Simulation summary

We ran HISS on a (010)-oriented ZnBi₂F₈ surface (space group C2/m) (11.0 Å thin film) (remark: doubtful: the cell may not be fully relaxed) and found that its EA is 2.68 eV.
We ran r2SCAN+D3(BJ)-ATM on a (110)-oriented Na₅H₄F surface (space group C2/m) (9.5 Å thin film) and found that its EA is 0.98 eV.
We ran PBEsol+D3(BJ) on a (11-20)-cut slab of ordered InP₀.₇₅As₀.₂₅ (~10 Å slab cut parallel to the {110} planes of the cubic parent structure) and found that its EA is 4.09 eV.
We ran r2SCAN+rVV10 on a 2D slab of In₂HfSe₃ (space group P2₁/m) (1-layer) and found that its EA is 3.69 eV.
We ran DFT (PBEsol) on the (010) surface of zinc metatitanate (ZnTiO₃) (space group P-1) (9.7 Å thin film) and found that its EA is 3.92 eV.
When a 2D slab of lead carbodiimide (PbCN₂) (space group Pnma) (2-layer) is calculated with TPSS, the EA is 2.38 eV.
We ran HSEsol on a (100)-oriented NaAgF₂ surface (space group C2/m) (8.2 Å thin film) and found that its EA is 3.22 eV.
We ran DFT-LDA on a (010)-oriented ordered Mg₀.₅Cd₀.₅S surface (space group Cm) (8.1 Å thin film) and found that its EA is 3.82 eV.
We ran WC on the (10-11) surface of magnesium hafnate (MgHfO₃) (space group R-3) (17.5 Å thin film) and found that its EA is 2.28 eV.
We ran HISS on a (010)-oriented Sn₃GeSi₂ surface (space group Cm) (H-capped slab of thickness 6.4 Å) (remark: doubtful: this k-mesh is coarse for a metal) and found that its EA is 3.04 eV.
When a (100)-oriented Lu₂TlF₇ surface (space group Cmmm) (13.7 Å thin film) is calculated with HSE06 hybrid DFT, the EA is 2.09 eV.
When a (010)-oriented Rb₂Cd₂OSe₂ surface (space group C2/m) (4.3 Å thin film) is calculated with HSE06 hybrid DFT, the EA is 1.25 eV.